Calculated properties

With DFT-HSE06, we obtain for AgCu5 (space group P4/mmm) a volume of 13.0 Å³ per atom.